With r2SCAN, we obtain for Ta6Sr3Si4O26 (space group P-62m, #189) a bulk modulus B0 of 95 GPa.
With Boltzmann equation in r²SCAN+rVV10, we obtain for Hg3ZnS4 (space group P-43m) a wave-like tunneling fraction of the lattice thermal conductivity at 300 K from r2SCAN with van der Waals corrections of 28.53 %, a ratio of largest to smallest principal lattice thermal conductivity at 300 K from the phonon Boltzmann equation at the r²SCAN level of 1.00, a smallest eigenvalue of the κL tensor at 300 K (r2SCAN-BTE) of 0.56 W/(m K), a r2SCAN+vdW average phonon linewidth-to-frequency ratio at 300 K of 6.9 % and an orientation-averaged phonon thermal conductivity at 300 K from r²SCAN Boltzmann transport calculations of 0.56 W/(m K).